Computed values

CH<sub>3</sub>NH<sub>2</sub> adsorbed on the N/Ti termination of TiN(100); rev-vdW-DF2; ΔE<sub>ZPE</sub> upon adsorption: 0.08 eV; net adsorbate charge (Bader partitioning of the electron density): 0.02 e; work function change upon adsorption at one adsorbate per 1.07 nm²: -0.55 eV; maximum harmonic vibrational wavenumber of the adsorbate: 3410 1/cm
Ni(CO)<sub>4</sub> adsorbed on the Si-terminated NiSi<sub>2</sub>(111) surface; rev-vdW-DF2; ΔE<sub>ZPE</sub> upon adsorption: 0.02 eV; net adsorbate charge (Bader partitioning of the electron density): -0.06 e; work function change upon adsorption at one adsorbate per 1.15 nm²: -0.11 eV; maximum harmonic vibrational wavenumber of the adsorbate: 2095 1/cm
CH<sub>3</sub>CH(CH<sub>3</sub>)CH(CH<sub>3</sub>)CH<sub>3</sub>_ads on ruthenium (0001); rev-vdW-DF2; ΔE<sub>ZPE</sub> upon adsorption: -0.07 eV; net adsorbate charge (Bader partitioning of the electron density): 0.01 e; work function change upon adsorption at one adsorbate per 1.02 nm²: -0.84 eV; maximum harmonic vibrational wavenumber of the adsorbate: 3029 1/cm
BH<sub>2</sub>Br_ads on molybdenum (321); rev-vdW-DF2 (remark: some starts fell apart, so it may be short-lived); ΔE<sub>ZPE</sub> upon adsorption: 0.01 eV; net adsorbate charge (Bader partitioning of the electron density): -0.86 e; work function change upon adsorption at one adsorbate per 1.11 nm²: -0.05 eV; maximum harmonic vibrational wavenumber of the adsorbate: 2035 1/cm
Hacac adsorbed on Al/Sc-terminated Al3Sc(111), Hacac: acetylacetone (enol); rev-vdW-DF2; ΔE<sub>ZPE</sub> upon adsorption: -0.02 eV; net adsorbate charge (Bader partitioning of the electron density): -1.61 e; work function change upon adsorption at one adsorbate per 1.16 nm²: -0.75 eV; maximum harmonic vibrational wavenumber of the adsorbate: 3563 1/cm
SiF3N(CH3)2 adsorbed on Mo/Si-terminated tetragonal MoSi2(110); rev-vdW-DF2; ΔE<sub>ZPE</sub> upon adsorption: 0.04 eV; net adsorbate charge (Bader partitioning of the electron density): -0.06 e; work function change upon adsorption at one adsorbate per 1.25 nm²: -0.42 eV; maximum harmonic vibrational wavenumber of the adsorbate: 3019 1/cm
NH<sub>3</sub> adsorbed on the Al-terminated Al<sub>3</sub>Ta(110) surface; rev-vdW-DF2; ΔE<sub>ZPE</sub> upon adsorption: 0.1 eV; net adsorbate charge (Bader partitioning of the electron density): -0.05 e; work function change upon adsorption at one adsorbate per 1.4 nm²: -0.68 eV; maximum harmonic vibrational wavenumber of the adsorbate: 3415 1/cm
adsorbed SiCl<sub>3</sub>OC(CH<sub>3</sub>)(CHC(CH<sub>3</sub>)(O)) on CoSi(100) with Co/Si termination; rev-vdW-DF2 (remark: a lower, chelated state may have been missed); ΔE<sub>ZPE</sub> upon adsorption: -0.04 eV; net adsorbate charge (Bader partitioning of the electron density): -0.81 e; work function change upon adsorption at one adsorbate per 1.56 nm²: -0.50 eV; maximum harmonic vibrational wavenumber of the adsorbate: 3065 1/cm
AlI adsorbed on the Al/Rh termination of RhAl(110); rev-vdW-DF2; ΔE<sub>ZPE</sub> upon adsorption: 0.04 eV; net adsorbate charge (Bader partitioning of the electron density): 0.91 e; work function change upon adsorption at one adsorbate per 1.01 nm²: 0.15 eV; maximum harmonic vibrational wavenumber of the adsorbate: 444 1/cm
single-atom F adsorbate on the Rh(111) facet; rev-vdW-DF2; ΔE<sub>ZPE</sub> upon adsorption: 0.03 eV; net adsorbate charge (Bader partitioning of the electron density): -0.61 e; work function change upon adsorption at one adsorbate per 1.01 nm²: 0.17 eV; maximum harmonic vibrational wavenumber of the adsorbate: 325 1/cm
TaI<sub>4</sub> adsorbed on the Si-terminated TaSi<sub>2</sub>(10-12) surface; rev-vdW-DF2; ΔE<sub>ZPE</sub> upon adsorption: 0.01 eV; net adsorbate charge (Bader partitioning of the electron density): -0.55 e; work function change upon adsorption at one adsorbate per 1.53 nm²: -0.06 eV; maximum harmonic vibrational wavenumber of the adsorbate: 149 1/cm
SiBrI<sub>3</sub>(ads) on Si-terminated WSi<sub>2</sub>(112), tetragonal phase; rev-vdW-DF2 (remark: an adsorbate has partly split; some starts fell apart, so it may be short-lived); ΔE<sub>ZPE</sub> upon adsorption: -0.02 eV; net adsorbate charge (Bader partitioning of the electron density): -0.75 e; work function change upon adsorption at one adsorbate per 1.24 nm²: 0.22 eV; maximum harmonic vibrational wavenumber of the adsorbate: 341 1/cm
C<sub>2</sub>H<sub>4</sub>_ads on iridium (211); rev-vdW-DF2; ΔE<sub>ZPE</sub> upon adsorption: 0.04 eV; net adsorbate charge (Bader partitioning of the electron density): -0.10 e; work function change upon adsorption at one adsorbate per 1.09 nm²: -0.40 eV; maximum harmonic vibrational wavenumber of the adsorbate: 3021 1/cm
SiH3N(CH3)2 adsorbed on Si-terminated C49-TiSi2(021) (axes a < c < b); rev-vdW-DF2 (remark: the surface itself rearranges); ΔE<sub>ZPE</sub> upon adsorption: 0.02 eV; net adsorbate charge (Bader partitioning of the electron density): -0.88 e; work function change upon adsorption at one adsorbate per 1.36 nm²: -0.83 eV; maximum harmonic vibrational wavenumber of the adsorbate: 3018 1/cm
Al(CH<sub>3</sub>)ClF adsorbed on the Al/Ir termination of IrAl(110); rev-vdW-DF2; ΔE<sub>ZPE</sub> upon adsorption: 0.02 eV; net adsorbate charge (Bader partitioning of the electron density): -0.06 e; work function change upon adsorption at one adsorbate per 1.02 nm²: 0.00 eV; maximum harmonic vibrational wavenumber of the adsorbate: 3017 1/cm
HCHO adsorbed on the Si-terminated NbSi<sub>2</sub>(10-12) surface; rev-vdW-DF2 (remark: the surface itself rearranges); ΔE<sub>ZPE</sub> upon adsorption: 0.1 eV; net adsorbate charge (Bader partitioning of the electron density): -1.18 e; work function change upon adsorption at one adsorbate per 1.53 nm²: -0.26 eV; maximum harmonic vibrational wavenumber of the adsorbate: 2975 1/cm